Ge:Al (Fd-3m, [Al] = 8.1×10²⁰ cm⁻³, 1.85% of Ge sites), periodic dopants in the neutral charge state, undoped r2SCAN lattice vectors, spin-orbit effects omitted, bottom of the conduction band taken at L; r2SCAN meta-GGA (remark: the same calculation in HSE06 missed its lab check; the band edge that is followed isn't the host's outermost in this method); theoretical shift in band-gap energy when the undoped host is given as many holes, balanced by a uniform negative background charge 0.009 eV
amorphous In-Ga-O with In:Ga = 1:1, Ga atom (bonded to 4 O at 1.81 to 1.89 Å) (the higher in coupling of 2 such), sample 2, generated by quenching, no defect introduced; HSE06 on r2SCAN geometries (remark: such values missed their lab check; a learned potential made the glass); nuclear quadrupole coupling constant C_Q of ⁷¹Ga 22.3 MHz
inward diffusion of O at the Si-terminated TaSi2(10-12) surface, 1.0 O atoms/nm², from its most stable site up to 2.15 Å deep to that 2.15 to 4.3 Å deep; RPBE on rescaled rev-vdW-DF2 geometries (remark: not checked against measurements); overall energy barrier without zero-point correction 0.76 eV
MeSH adsorbed on amorphous Al2O3 with 7.2 OH per nm², molecular adsorption, coverage 0.90 nm⁻²; r2SCAN+rVV10 (remark: one small patch, and a learned potential made the glass; the surface is metastable, as it has a lower form); total Bader charge summed over the adsorbate atoms, net of nuclear charge 0.03 e; vacuum level shift upon adsorption -0.48 eV
gaseous SiHF2Br, name: bromodifluorosilane; CCSD(T)//ωB97X-D3(BJ); vertical ionization energy 11.75 eV; AIE 11.19 eV
carbon-depositing step CNH2* → NH2* + C* on the (321) face of molybdenum; harmonic transition-state theory on optB88-vdW//rev-vdW-DF2 (remark: the same calculation in rev-vdW-DF2 missed its lab check on barriers); 200 °C forward rate constant, log10(k/s⁻¹) 5.3; 300 °C forward rate constant, log10(k/s⁻¹) 6.7; 400 °C forward rate constant, log10(k/s⁻¹) 7.8; log10 of the reverse reaction rate per site in s⁻¹ at unit coverages and 300 °C -4.0
a-InGaZnO4, O atom (bonded to 1 In, 1 Ga and 1 Zn; 2.83 Å from the defect) at an O vacancy holding one H (charge +1; as H on metal; the missing O was bonded to 2 Ga and 1 Zn; nearest metals Zn at 2.2 Å, Ga at 2.2 Å, Ga at 2.4 Å, Zn at 2.8 Å and Ga at 3.2 Å); r2SCAN meta-GGA (remark: such values missed their lab check; a learned potential made the glass); ¹⁷O quadrupolar coupling constant C_Q 5.29 MHz; quadrupole asymmetry parameter η 0.82
Si-doped antipolar orthorhombic Pbca Hf0.5Zr0.5O2 with 6.25% of the cation sites occupied by Si, epitaxial constraint: polar phase (001), biaxial strain +2%, orientation of lowest energy for this phase, 1 SQS, Hf15Zr15Si2O64; HSE06 on r2SCAN+rVV10 geometries (remark: not checked against measurements); total energy referenced to the monoclinic film 127.6 meV per formula unit